Simulation summary

Formula & Space group & Case & Theory & Remark & Result \\
\hline
bare amorphous InGaZnO4 & - & C atom (bonded to 3 H and C) of intact adsorbed EtOH, coverage 0.86 per nm² & HSE06 ΔSCF on r2SCAN+rVV10 geometries & its lab check passed, but had no case like this; one small patch, and a learned potential made the glass & C 1s BE (vs. E_vac of the adsorbate-free surface, one-point calibration to experiment) 290.91 eV \\
TaCl5 + AsH3 dissociation channel of the isolated TaCl5(AsH3) molecule & - & - & PBE0-D3(BJ)//ωB97X-D3(BJ) & not checked against measurements & BDE at 0 K 0.53 eV \\
OH- and NH-terminated β-Si3N4(0001) (6.0 OH/nm², 6.0 NH/nm²) & - & reaction O-H* + HfCp2Me2 → O-Hf(C5H5)2Me* + CH4 (HfCp2Me2 = bis(cyclopentadienyl)dimethylhafnium), surface cell area 1.50 nm², p = 10 Pa & transition-state theory on rev-vdW-DF2//r2SCAN+rVV10 & not checked against measurements; the slab has a lower form & Arrhenius desorption energy E_des of the gaseous product, T = 250 °C 0.05 eV; 250 °C desorption rate constant of the gaseous product, as log10(k/s⁻¹) 12.8 \\
amorphous multicomponent oxide with In, Ga and Zn cations in a mole ratio of 1:3:6 & - & O atom (neighbours Zn at 2.01 Å (which has 4 O), Ga at 2.06 Å (5 O), Zn at 2.16 Å (5 O), In at 2.21 Å (6 O)), quenched, defect-free, sample ID 4, 1 eV broadening applied, energy calibrant: measured ZnO peak & r2SCAN with half a core hole & such values missed their lab check; a learned potential made the glass & leading-edge position of the O K-edge XAS at σ_abs = 0.25 Mb 531.96 eV; spectral centroid Ec of the oxygen K-edge absorption in the range 528 to 548 eV 538.43 eV; O K-edge NEXAFS peak position (1st of 3) 534.2 eV; energy of the 2nd of 3 maxima in the oxygen K-edge X-ray absorption spectrum 536.9 eV; oxygen K-edge NEXAFS peak position (3rd peak out of 3) 539.9 eV \\
freestanding (100)-oriented brookite (Pbca) TiO2 film 6 cation layers thick & - & orientation given for a 9.2 × 5.4 × 5.1 Å bulk cell, excess oxygen bound as peroxide, 1 O per 28 Å² cell on each surface & one-shot HSE06 on r2SCAN+rVV10 orbitals and geometries & not checked against measurements; these methods wrongly put other TiO2 phases below rutile & energy with respect to bulk rutile (P42/mnm) and gas-phase O2 at 0 K 351.8 meV per cation; E_bulk(parent crystal) − E_bulk(rutile, P42/mnm) -42.7 meV per cation \\
adsorbate-free Ru (0001) facet & - & surface Ru atom (bonded to 9 Ru, and to C and Ru of the adsorbate; level with the adsorbate-free surface's top heavy atom) beside reacted Ru(EtCp)2 (split into C14H16Ru (on Ru) and 2 × H (on Ru)), adsorbed at a surface density of 0.99 × 10¹⁴ per cm² & PBEsol ΔSCF on r2SCAN+rVV10 geometries & its lab check passed, but had no case like this; other products may be lower & BE(Ru 3d5/2) relative to the Fermi edge with single-line experimental calibration 279.72 eV; ruthenium 3d5/2 core-electron binding energy shift (ΔCEBE) from the same level in the substrate -0.27 eV \\
otherwise H-covered Si(001)-2×1 with rebonded SB steps & - & reaction BH3(g) → BH2* + H* (dissociative adsorption) at two neighbouring rebonded atoms at a step's foot (bare Si and bare Si), 4.73 nm² cell & r2SCAN+rVV10 & - & B-Si bond length of the newly formed bond in the product 1.92 angstrom; H-Si bond length of the newly formed bond in the product 1.49 angstrom \\
amorphous multicomponent oxide with In, Ga and Zn cations in a mole ratio of 1:1:2 & - & O atom (neighbours Ga at 1.85 Å (which has 4 O), Zn at 1.89 Å (4 O), In at 2.10 Å (4 O); 3.13 Å from the defect) at an O vacancy (charge +1; the missing O was bonded to 1 In, 1 Ga and 1 Zn; nearest metals Ga at 1.6 Å, In at 2.0 Å, Zn at 2.4 Å, Zn at 3.2 Å and Zn at 3.3 Å) & LAK on r2SCAN geometries & a learned potential made the glass; this form is never the stable one in HSE06 & spin-up minus spin-down s-electron count in the atomic PAW sphere 0.005 electrons; p contribution to the atom's net spin in its projector augmented-wave (PAW) sphere 0.049 electrons \\
TaReSi & P-62m & - & r²SCAN & - & a-axis lattice constant 6.830 angstrom; unit-cell parameter c 3.283 angstrom \\
Al(CH3)3Cl* → Al(CH3)3* + Cl* on Rh(211) & - & - & harmonic transition-state theory on RPBE//rev-vdW-DF2 & the saddle is mainly another motion than the bond's breaking; further bonds break past the saddle & log10 of the reverse rate constant in s⁻¹ at 300 °C, per site at unit coverages 5.8 \\
baddeleyite-type HfO2 & - & boron replacing hafnium (B_Hf), charge -1, atom: Hf with 7 O at 2.00 to 2.30 Å and 1 B at 2.55 Å, 2.6 Å from the defect & PBEsol ΔSCF on r2SCAN geometries & such values missed their lab check, which had only other elements; the frozen core may make Hf's shifts 10 to 20% too large & Hf 4f core-level shift relative to the perfect crystal 0.05 eV \\
RuSi & Pm-3m & Cu on Si's site & LAK + defect scattering theory & not checked against measurements; may not be converged with the cell's size & residual resistivity per atomic percent in the dilute limit 9.62 μΩ cm per at.% \\
hydrogenated amorphous silicon carbonitride (SiCN:H) with 21% H (modelled as Si46N32C26H28) & - & reaction Si-C + H2O → Si-OH + H-C of one molecule with one Si-C bond, lowest found in a search over such bonds & PBE0-D3(BJ) on r2SCAN+rVV10 geometries & barely checked against measurements; the glass is a bond-switching model; this glass's gap and easiest reactions may be those of defects; probably about 0.2 eV too low, to judge by coupled cluster on molecules & saddle-point energy (isolated molecule + pristine glass taken as zero) 0.06 eV \\
SiO2 (amorphous, surface OH: 4.1 nm⁻²) & - & band of the antisymmetric C-H stretch of CH3 bonded to N (the higher in wavenumber of 2 such; 3 modes per cell) at the reacting site before the step O-H* + O-Hf(NEtMe)3* → (O)2Hf(NEtMe)2* + HNEtMe (earlier: Hf(NEtMe)4 binds at O-H and loses NEtMe as HNEtMe), lateral cell size 1.5 nm² & rev-vdW-DF2 & such values missed their lab check in r2SCAN+rVV10; one small patch, and a learned potential made the glass & intensity-weighted ⟨ν̃_harm⟩ 3007 1/cm \\
oxygen-deficient Al-doped rutile TiO2 (2 Ti-site Al and 1 O vacancy in 8 f.u.) & - & most energetically favorable configuration examined, (110) film with -1% biaxial misfit strain, symmetry Cm, ideal rutile parent-cell axes a ≤ b & LDA & not checked against measurements; undoped rutile TiO2 comes out much too soft; includes local shifts around the defects & mean Ti polar displacement along the a axis 0.041 angstrom; average polar displacement of Ti along b 0.041 angstrom; mean polar off-centring of titanium along the c axis 0.037 angstrom; ionic contribution to the polarization based on formal charges 13.4 μC cm⁻² \\
the reaction Si3H8* + Br* → SiH3SiH2SiH2* + HBr* on Si-terminated C49-TiSi2(021) (axes a < c < b) & - & - & rev-vdW-DF2 & this method missed its lab check; an adsorbate has partly split & ΔE‡ from the separately adsorbed reactants 1.33 eV \\
adsorbed layer of P atoms on Al-terminated RuAl(100) & - & simulation cell of 1.07 nm² in the surface plane & rev-vdW-DF2 & not checked against measurements & average formation energy per adsorbate at a coverage of 16.7 nm⁻², relative to gas-phase PH3 and H2 -0.36 eV; average formation energy per adsorbate at a coverage of 22.3 nm⁻², relative to gas-phase PH3 and H2 0.03 eV \\
lithium niobium oxide (LiNbO3) & R3c & LiNbO3 structure, under uniaxial tensile stress along [2-1-10] & r²SCAN & not checked against measurements & engineering strain at the peak of the tensile stress–strain curve 8.1 % \\
interstitial Ru atom in organosilicate glass (SiCOH) with one methyl per three Si atoms & - & lowest-energy site per supercell, averaged over supercells & DD-PBE0 on r2SCAN geometries & not checked against measurements; the glass is a bond-switching model; this method may prefer other sites & double donor level (+2/+1) above Ev 3.32 eV; donor level (+1/0) above Ev 6.17 eV; acceptor level (0/-1) above Ev 7.49 eV \\
dissociation of adsorbed Al(CH3)3F into adsorbed Al(CH3)3 and F on the Al/Rh-terminated RhAl(110) surface & - & - & harmonic transition-state theory on RPBE//rev-vdW-DF2 & only an estimate, as no saddle converged & log10 of the forward rate coefficient in s⁻¹ at 200 °C 7.7; log10 of the forward rate coefficient in s⁻¹ at 300 °C 8.3; log10 of the forward rate coefficient in s⁻¹ at 400 °C 8.8; log10 of the reverse rate constant in s⁻¹ at 300 °C, per site at unit coverages 9.0 \\
gaseous TaMeCl4 & - & name: tetrachloro(methyl)tantalum & ωB97M-V without VV10//ωB97X-D3(BJ) & - & permanent dipole moment (PDM) 1.19 D \\
wurtzite GaN with 8.33% Zn on the cation sublattice and 8.33% O on the anion sublattice & - & σ = 0, single SQS configuration, Ga44Zn4N44O4 & r2SCAN+rVV10 & not checked against measurements & stiffened longitudinal acoustic velocity along c 7.99 km s⁻¹ \\
amorphous oxide of In and Zn in the atomic ratio 2:1 & - & In atom (neighbours O at 2.17, 2.17, 2.21, 2.21, 2.32 and 2.33 Å; H at 2.30 Å; nearest metal Zn at 3.21 Å; 2.3 Å from the defect) at interstitial H (charge 0; as H on metal; nearest metals Zn at 1.7 Å, In at 2.3 Å, Zn at 2.4 Å, Zn at 2.6 Å and In at 3.2 Å) & r²SCAN & a learned potential made the glass; the structure isn't a minimum in HSE06; this form is never the stable one in HSE06 & spin-up minus spin-down s-electron count in the atomic PAW sphere -0.004 electrons; p contribution to the atom's net spin in its projector augmented-wave (PAW) sphere -0.002 electrons; d spin density integrated over the atom's PAW sphere 0.004 electrons \\
Na + Au system (two neutral atoms in free space) & - & lowest-energy electronic solution found, vs. two non-interacting atoms & scalar-relativistic LDA & not checked against measurements & E_int at R = 0.25 Å 8268.1 eV; E_int at R = 0.3 Å 5291.4 eV; E_int at R = 0.35 Å 3557.4 eV; E_int at R = 0.4 Å 2487.4 eV; E_int at R = 0.45 Å 1782.4 eV; E_int at R = 0.5 Å 1297.2 eV \\